Simulation summary

At the DFT-PBEsol level, orthorhombic HfNbLiCuSn4 in #25 shows a V/N of 19.0 Å3/atom.

According to DFT-PBEsol, hexagonal MgIn2N in #194 has a ΔHf of 0.09 eV atom⁻¹.

At the TASK level, orthorhombic Ag2HgGeS2Te2 in #39 (remark: doubtful) shows a hole effective mass (harmonic mean over directions) of 0.852 m0.

According to DD-r2SCANH, WS3 in Pbcn has a calculated electronic band gap of 1.33 eV.

At the DFT-PBEsol level, monoclinic Au9Zn2 in #12 shows a DOS near EF (about ±0.4 eV) of 0.282 states/eV per atom.

At the DFT-PBEsol level, AgInSn in C2/m shows an Ag-site bond length averaged over the 7 nearest neighbours of 2.842 Å.

At the HSE06+D3 level, monoclinic ZnGeO3 in #11 shows a calculated electronic band gap of 3.64 eV.

According to DFT (LDA), NbPd2 in Immm has a DOS near EF (about ±0.2 eV) of 0.592 states/eV per atom and an average Fermi velocity of 5.719 10⁵ m/s.